Calculated properties

compound & space group & theory & volume [Å³/atom] \\
\hline
cubic Fr2AgInF6 & Fm-3m, No. 225 & r²SCAN & 19.1 \\
monoclinic BaPd8P2 & C2/m, No. 12 & r²SCAN & 16.7 \\